First-principles data

With r2SCAN, we obtain for Cu$_2$ZnCl$_4$ in P$\bar{4}$2m, tetragonal (remark: without LO-TO splitting) a highest phonon wavenumber at q = 0 (without LO–TO splitting) of 284 cm⁻¹.

Calculations on Y2BiO2 in I4/mmm (+4.5% uniaxial strain along [100], other dimensions held) with HISS (remark: without LO-TO splitting) yield a highest phonon wavenumber at q = 0 (without LO–TO splitting) of 528 cm⁻¹.

Calculations on ordered Ga$_{0.2}$Al$_{0.8}$N in I4/m, tetragonal with SevenNet-l3i5 (machine-learned potential) (remark: without LO-TO splitting) yield a highest phonon wavenumber at q = 0 (without LO–TO splitting) of 688 cm⁻¹.

With PBEsol, we obtain for La$_2$Cu$_3$Ge in Pmm2, orthorhombic (remark: without LO-TO splitting) a highest phonon wavenumber at q = 0 (without LO–TO splitting) of 241 cm⁻¹.

With HSE06, we obtain for LaAuIn$_5$ in P4/mmm, tetragonal (remark: without LO-TO splitting) a highest phonon wavenumber at q = 0 (without LO–TO splitting) of 150 cm⁻¹.

Calculations on ordered PbSe$_{0.25}$Te$_{0.75}$ in Pmmm, orthorhombic with PBEsol (remark: without LO-TO splitting) yield a highest phonon wavenumber at q = 0 (without LO–TO splitting) of 114 cm⁻¹.

With PBEsol, we obtain for Hf$_3$Sb in Pm$\bar{3}$n, cubic (remark: without LO-TO splitting) a highest phonon wavenumber at q = 0 (without LO–TO splitting) of 200 cm⁻¹.

With rVV10, we obtain for Bi$_2$Te$_5$ in C2/m, monoclinic (remark: without LO-TO splitting) a highest phonon wavenumber at q = 0 (without LO–TO splitting) of 134 cm⁻¹.

Calculations on L12 TiRh$_3$ (+1.5% uniaxial strain along [111]) with HSE03 (remark: without LO-TO splitting) yield a highest phonon wavenumber at q = 0 (without LO–TO splitting) of 239 cm⁻¹.

With r2SCAN, we obtain for Ta5Ru in C2/m (remark: without LO-TO splitting) a highest phonon wavenumber at q = 0 (without LO–TO splitting) of 206 cm⁻¹.

With r2SCAN+D3(BJ), we obtain for HfTaSnSe$_6$ in P3m1, trigonal (remark: without LO-TO splitting) a highest phonon wavenumber at q = 0 (without LO–TO splitting) of 275 cm⁻¹.

With r2SCAN, we obtain for Ru$_3$Zn$_2$Si in Cmmm, orthorhombic (on the lattice of Ru3Al2Si) (remark: without LO-TO splitting) a highest phonon wavenumber at q = 0 (without LO–TO splitting) of 389 cm⁻¹.